According to rev-vdW-DF2, Ti(CH2) adsorbed on Si/Ti-terminated Ti5Si3(0001) (remark: the program warned about an electronic state) has a work function shift on adsorption at 1 adsorbate per 1.44 nm² of -0.46 eV and a highest harmonic wavenumber of the adsorbate of 2972 cm-1.
According to r²SCAN+rVV10, HfCp(NMe2)3 adsorbed on bare CoSi2(111), ending in a Si-Co-Si trilayer (coverage 0.91 per nm², intact) (remark: partly dissociated, with a bond stretched by over 18%) has an adsorption-induced work function change of -1.15 eV.
According to rev-vdW-DF2, Rh(CH2CHCH2)(CH2CHCH) adsorbed on Al/Rh-terminated RhAl(110) precovered with 11.9 Al per nm² (1.01 nm² cell) has a work function change upon adsorption, ΔΦ of -0.71 eV and a highest harmonic wavenumber of the adsorbate of 3126 cm-1.
At the rev-vdW-DF2 level, Ni(CH3N(CH3)CH2C(CH3)O)(dmap) adsorbed on Al/Ni-terminated NiAl(110) precovered with 4.9 Al(CH3) per nm² (1.64 nm² cell, dmap: 1-dimethylamino-2-propoxide) (remark: close to its periodic image, so may depend on the cell's size) shows a work function change upon adsorption, ΔΦ of -0.58 eV and a highest harmonic wavenumber of the adsorbate of 3100 cm-1.